At the r2SCAN level, hexagonal hafnium bismuth arsenide (Hf2BiAs) in P6_3/mmc, no. 194 shows a shear modulus μ of 59.8 GPa, a modulus of elasticity in tension of 153 GPa, a Poisson's ratio of 0.28, a crystal density of 11.9 g/cc, a bulk modulus under hydrostatic loading of 113 GPa and a universal anisotropy index (5G_V/GR + KV/KR − 6) of 1.0.
At the r2SCAN shifted to the HSE06 gap + spin-orbit coupling level, orthorhombic francium thallium bromide (FrTl3Br4) in Cmmm, no. 65 shows a lowest photon energy with direct absorption coefficient α_dir ≥ 1 μm⁻¹ of 3.07 eV, a calculated optical absorption onset relative to Eg of 0.08 eV, a lowest photon energy with direct absorption coefficient α_dir ≥ 10 μm⁻¹ of 3.72 eV, a direct absorption coefficient at 589 nm of 0.00 per μm and an ideal solar cell efficiency for a 0.5 μm thick absorber with direct absorption only of 3.7 %.
According to r2SCAN, orthorhombic La-Au-Ga compound La2AuGa3 in Fmmm, no. 69 has a mean La Bader volume of 23.4 Å3, a mean Au Bader volume of 28.5 Å3 and a mean Ga Bader volume of 23.0 Å3.
At the r2SCAN+rVV10 level, monoclinic vanadium oxide (V2O5) in C2/m, no. 12 shows an effective mass of electrons of 2.50 m_e.
According to r2SCAN, monoclinic Ca-Ga-Sn compound Ca4GaSn in C2/c, no. 15 has a mean Ca Bader volume of 18.8 Å3, a mean Ga Bader volume of 51.6 Å3 and a mean Sn Bader volume of 72.0 Å3.
According to r2SCAN shifted to the HSE06 gap + spin-orbit coupling, orthorhombic sodium bismuth actinium fluoride (Na2BiAcF8) in Pmmm, no. 47 has a static index of refraction (electronic only) of 1.59, a clamped-ion dielectric permittivity ε(∞) of 2.51, a n(589 nm) of 1.60, a zero-frequency electronic birefringence Δn(0) of 0.023, a birefringence (λ = 589 nm) of 0.025 and an Abbe no. of 44.
According to r2SCAN, PbBi2TeO8 in Cmmm has a calculated band gap of 0.69 eV.
At the r2SCAN level, cubic Ti-Nb-V-Mo compound TiNbVMo in F-43m, no. 216 shows a ratio of absorption cross-section to particle volume for a small sphere suspended in water at wavelengths of 400 to 700 nm of 11 μm²/μm³ and a ratio of absorption cross-section to particle volume for a small sphere suspended in water at wavelengths of 700 to 1350 nm of 4.2 μm²/μm³.